BaAuAl2Ge (I4mm), (100) surface, 11.1 Å film by DFT-PBEsol => vacuum work function 3.49 eV
MgPtPdGe (F-43m) by DFT-PBEsol => volume 15.1 Å3/atom
SrAgZnSi2(100) slab (#119), 8.5 Å film by HSE03 (remark: doubtful) => vacuum work function 3.59 eV
Sb2AsS2, neutral sulfur on the antimony site (SSb) (3-fold site) in a sheet, 30-atom cell, from the pure elements by GAM (remark: doubtful: it includes the strain energy of another functional's geometry) => E_f 0.36 eV
LaCuO3 (Pbcm), (010) surface, 19.0 Å film by DFT-HSE06 => calculated minimum direct band gap 2.289 eV
V4Mo, (0001)-oriented film, about 9 Å thick ({111} on the underlying cubic axes), with Ti for the outermost V by DFT-r2SCAN (remark: doubtful) => net magnetization 0.50 μB per atom
Mg6IrPd2 (#164), neutral vacant magnesium site (VMg) (next to 3 Ir, 7 Mg and 4 Pd), 36-atom cell by DFT-PBEsol => average DOS within approximately ±0.4 eV of the Fermi level 0.357 states/eV per atom
Cu2SiSe3 (Cmc21) by MACE-MPA-0 (machine-learned potential) => volume 21.3 Å3/atom
Pb4CdTe5, (100)-oriented film, about 8 Å thick ({322} on the underlying cubic axes), with S for the outermost Te by DFT-r2SCAN => electron affinity (EA) 3.95 eV
AgVF6 (R-3), neutral Ag vacancy, 32-atom cell by WC => net μ_spin per cell 1 Bohr magnetons, largest local magnetic moment (spin contribution) 0.242 Bohr magnetons
Fe2Co4Ni3Pd (P1) by EAM (force field) => bulk modulus 160 GPa
MoCo3Si3Ge (#1) by DFT-PBEsol => volume 12.0 Å3/atom
IrAsTe(001) slab (#14), 12.4 Å film by DFT (LDA) => calculated energy band gap 0.21 eV
Ag4Cu3 (#160), neutral interstitial copper (Cu_i), 28-atom cell, Ag-rich by DFT-PBEsol (remark: doubtful: the reference from which the result counts may be unsound) => E_f 1.83 eV
Ag2In2GeO6 (C2/m) by DFT-PBEsol => direction-averaged hole mass m_h (harmonic mean) 1.676 m0, Hill shear modulus 30.09 GPa, Young's modulus E in the Hill approximation 81.37 GPa, Poisson's ratio ν_H in the Hill approximation 0.352, polycrystalline longitudinal sound velocity 4.555 km s⁻¹, polycrystalline transverse sound velocity 2.175 km s⁻¹
chalcopyrite MgSnSb2, indium at the magnesium position (InMg), 1 in 10 by MACE-MPA-0 (machine-learned potential) => substitution energy E_sub 0.35 eV
ordered SrSe0.8Te0.2 (#87), sulfur at the selenium position (SSe), 1 in 16 by DD-r2SCANH => calculated maximum gap around the Fermi energy 3.653 eV, calculated gap between the highest occupied and lowest unoccupied levels 3.653 eV
ZrTiFe2Ir2Al2 (#115) by DFT-HSE06 => calculated maximum gap around the Fermi energy 1.620 eV, calculated gap between the highest occupied and lowest unoccupied levels 1.620 eV
Au2Ag7Sn3 (#38), aluminum at the tin position (AlSn) (next to 6 Ag and 6 Sn), 1 in 9 by DFT-r2SCAN => average DOS within approximately ±0.4 eV of the Fermi level 0.288 states/eV per atom
ordered CdSe0.75Te0.25 (#7), bismuth at the tellurium position (BiTe), 1 in 4 by DFT-PBEsol (remark: doubtful) => net μ_spin per cell 0.332 Bohr magnetons, largest local magnetic moment (spin contribution) 0.076 Bohr magnetons
GaAlS3 (#36), two-dimensional structure, 2 layers by rVV10 => ionization potential 6.66 eV
Pd7Ag2(11-20) slab (#162), 9.6 Å film by DFT-r2SCAN => surface energy 1.57 J/m²
B1 CdO, lutetium at the cadmium position (LuCd), 6.25% Lu by rMS-RPBEl => average DOS within approximately ±0.4 eV of the Fermi level 0.039 states/eV per atom
Ti2TaCu6 (P6/mmm), Li substituting for Cu, 16.7% Li by MS-B86bl => average DOS within approximately ±0.4 eV of the Fermi level 0.596 states/eV per atom
Cr3Si-type Nb3Rh, lithium at the rhodium position (LiRh), 1 in 8 by OFR2 => average DOS within approximately ±0.4 eV of the Fermi level 0.899 states/eV per atom
MgPbSe2 (R3m) by sX-LDA => calculated energy band gap 0.80 eV
RbSrCl2Br(101) slab (#127), 7.0 Å film by DFT-PBEsol (remark: doubtful: the cells may differ in a second way, such as a distortion that only some of them made, so their differences needn't come from the stated change) => electron affinity (EA) 1.63 eV
La2Pt3NiIn2(11-20) slab (#156), 4.6 Å film by optB88-vdW => average DOS within approximately ±0.2 eV of the Fermi level 0.561 states/eV per atom
Re3CdGe2 (#191) by r2SCAN+rVV10 => average DOS within approximately ±0.4 eV of the Fermi level 0.575 states/eV per atom
TiHfTaSe6 (#156), neutral vacant selenium site (VSe) (site 4 of 6), 36-atom cell by r2SCAN-L => average DOS within approximately ±0.4 eV of the Fermi level 0.307 states/eV per atom
U2Ir2In (#127) by DFT-r2SCAN => calculated energy band gap 0.00 eV
Ba3Ag2Sn2(001) slab (#12), 7.8 Å film by DFT (LDA) => surface energy 0.79 J/m²